Simulation summary

Crystal & Symmetry & Case & measured & Functional & Remark & Result \\
\hline
tetragonal Ba2ZrTiO6 & P4/mmm, tetragonal & (001) biaxial strain, ε = +2.4% & - & rigid-ion Morse (force field) & - & volume per atom 14.2 Å3/atom \\
monoclinic WMoO6 & Pm, monoclinic & (001) biaxial strain, ε = +3% & - & revPBE & doubtful & CBM effective mass 1.32 m₀ \\
Ba2SnRuO6 & Fm-3m & - & - & r2SCAN & - & formation enthalpy -2.19 eV/atom \\
orthorhombic HfNiSi2 & Pmm2, orthorhombic & - & - & PBEsol & - & formation enthalpy -0.51 eV/atom \\
In2GaAlO6 & P-6m2 & -2.25% biaxial strain in the (0001) plane & - & WC & - & calculated VBM–CBM gap 2.01 eV \\
W2S3Se & - & 2D form, isotropic in-plane strain of +0.75% & - & HSE06 & - & calculated E_g^dir 2.334 eV \\
orthorhombic TiSiO4 & Cmmm, orthorhombic & with the lattice vectors of SnSiO4 & - & GW (G0W0@PBE) & - & calculated E_g^dir 2.629 eV \\
Pd & - & - & shear modulus = 43.5 GPa (fcc), Young's modulus = 124 GPa (298 K), C11 = 227.1 GPa (cubic, single crystal), C12 = 176 GPa (cubic, single crystal, 298 K, adiabatic) & PBE & - & density of states within about 0.2 eV of the Fermi energy 2.216 states/eV per atom; Fermi velocity averaged over the Fermi surface 2.745 10⁵ m/s; arithmetic mean of the Voigt and Reuss shear moduli 46.51 GPa; isotropic Young's modulus in the Voigt–Reuss–Hill (VRH) scheme 128.0 GPa; c11 201.6 GPa; c12 156.4 GPa \\